* Na2S4O6·2H2O [C2, no. 5]: r²SCAN static εr 4.9
* AgBO2 (silver metaborate) [C2/c, no. 15]: r2SCAN and r2SCAN+rVV10 static εr 6.9
* CaCrP2O7 [P-1]: r2SCAN+U and HSE06 static εr 7.6
* Cu3NbSe3S [R3m]: r²SCAN static εr 7.0
* Sc2O2Te [I4/mmm]: r²SCAN static εr 54.0
* Eu2MnSi2O7 [P-421m]: PBEsol+U static εr 10.3
* Ge2B2O5 [P1, no. 1]: r²SCAN static εr 10.1
* Ba(BF4)F [Pmn21]: r²SCAN (remark: has imaginary modes) static εr 6.9